Calculated properties

1. BaLa3Ag4 (space group P4/mmm): DFT-r2SCAN interband ε2 (3 eV) 6.8, interband ε2 (5 eV) 5.7
2. Cs3Sn2Br3Cl4 (space group Immm): r2SCAN+rVV10 volume 38.0 Å³/atom
3. Ca2Zn (space group I4/mcm): DFT-r2SCAN (remark: metallic, and in good metals electrons carry most of the heat) bulk over shear modulus 2.05, longitudinal sound speed 4.21 km/s, transverse sound speed 2.29 km/s, mean sound speed 2.55 km/s, Debye temperature 242 K, minimum lattice thermal conductivity 0.50 W/(m K)
4. In4Ge (space group C2/m): DFT-r2SCAN mean Bader charge (In) 0.06 e, mean Bader charge (Ge) -0.26 e